cubic LiPbTiH₆ (F-43m, no. 216) (+2% biaxial strain parallel to (001), zero out-of-plane strain) was studied in PBE (remark: doubtful), where its spin polarization near EF equals 60.19 %.
orthorhombic HfNb₂TiO₈ (Cmm2, no. 35) ((010) in-plane biaxial strain of +4.5%) was studied in LDA, where its spin polarization near EF equals 44.87 % and its largest local magnetic moment (spin contribution) equals 0.643 Bohr magnetons.
monoclinic WNb₂VO₈ (Pm, no. 6) (-1.5% uniaxial deformation along [100]) was studied in PBEsol, where its spin polarization near EF equals 20.51 %, its largest local magnetic moment (spin contribution) equals 1.205 Bohr magnetons, its total energy per atom referenced to zero strain equals 1.091 meV per atom and its uniaxial stress (tension positive) equals -2.156 GPa.
tetragonal NaLiFe₂Bi₂ (P4mm, no. 99) was studied in WC (remark: doubtful), where its spin polarization near EF equals 29.76 %.
Within PBEsol, tetragonal Ba₂Fe₂OS₂F₂ (I4/mmm, no. 139) (remark: doubtful) is found to have a spin polarization near EF of -56.11 %.
tetragonal MnPtAl₄ (I422, no. 97) (using the MnCuAl₄ cell parameters) was studied in PBE (remark: doubtful), where its spin polarization near EF equals 13.36 %.
LiCo4PBi2 (P4/mmm) was studied in PBEsol (remark: doubtful), where its spin polarization near EF equals -12.82 % and its largest local magnetic moment (spin contribution) equals 0.079 Bohr magnetons.
Within PBE, monoclinic MoWS₄ (P2₁/c, no. 14) (under 5 GPa pressure) is found to have a spin polarization near EF of -2.77 %.
hexagonal La₂MoN₂O₂ (P-6m2, no. 187) (under 5 GPa pressure) was studied in PBEsol (remark: doubtful), where its spin polarization near EF equals -20.71 %.
Within PBE, TiLi2 (P63/mmc) is found to have a spin polarization near EF of 17.07 %.
tetragonal La₂MnAlO₆ (P4/mmm, no. 123) was studied in PBE (remark: doubtful), where its spin polarization near EF equals 17.35 %.
Within WC, MgCu4Sn-type MgGdNi₄ is found to have a spin polarization near EF of 0.95 % and a largest local magnetic moment (spin contribution) of 6.959 Bohr magnetons.
rhombohedral RuCo (R-3m, no. 166) was studied in optB88-vdW (remark: not the ground state; doubtful), where its spin polarization near EF equals -8.30 % and its largest local magnetic moment (spin contribution) equals 0.910 Bohr magnetons.
CsCl-type TiCo was studied in PBE, where its spin polarization near EF equals 41.93 % and its E − E(P-6m2) equals -371.7 meV per atom.
trigonal In₂CeAs₂ (P-3m1, no. 164) was studied in r²SCAN, where its spin polarization near EF equals 74.41 % and its largest local magnetic moment (spin contribution) equals 1.159 Bohr magnetons.
cubic TaFe₂ (Fd-3m, no. 227) (using the ZrFe₂ cell parameters) was studied in PBEsol, where its spin polarization near EF equals -36.36 % and its largest local magnetic moment (spin contribution) equals 1.634 Bohr magnetons.
tetragonal Hf₂Ru₂VN₅ (I4/mmm, no. 139) was studied in PBEsol, where its spin polarization near EF equals 25.18 %.
A 2D slab of FeBi₂Se₄ was studied in LDA, where its spin polarization near EF equals -59.08 % and its largest local magnetic moment (spin contribution) equals 3.126 Bohr magnetons.
Within PBE, cubic TiMoHf₂ (Fm-3m, no. 225) is found to have a spin polarization near EF of 22.61 %, a shear modulus (VRH average) of 36.68 GPa, a Hill Young's modulus EH of 100.6 GPa, a C11 of 171.8 GPa, a C12 of 110.4 GPa and a C44 of 41.27 GPa.
tetragonal Li₂FeTe₂ (P-4m2, no. 115) was studied in PBE (remark: not the ground state), where its spin polarization near EF equals -97.52 % and its largest local magnetic moment (spin contribution) equals 3.329 Bohr magnetons.
Cu3Au-type MnPt₃ was studied in PBEsol, where its spin polarization near EF equals 28.95 %, its largest local magnetic moment (spin contribution) equals 3.698 Bohr magnetons, its intraband plasma frequency ωp (isotropic average) equals 6.104 eV and its bulk resistivity × MFP, directional mean equals 7.625 10⁻¹⁶ Ω m². Experimentally, MnPt3 (Pm-3m) has an ordered moment of 3.6 μB (for Mn).
Within PBE, InFe2GaO6 (P-3m1) (-1.5% biaxial strain in the (10-10) plane) is found to have a spin polarization near EF of -80.29 %, a largest local magnetic moment (spin contribution) of 2.355 Bohr magnetons and a mean in-plane stress σ∥ (positive = tensile) of 0.855 GPa.
tetragonal CdVO₃ (P4mm, no. 99) was studied in PBEsol (remark: doubtful), where its spin polarization near EF equals 43.16 %.
In2FeF4 (I4/mmm) was studied in r²SCAN, where its spin polarization near EF equals -93.41 % and its largest local magnetic moment (spin contribution) equals 3.476 Bohr magnetons.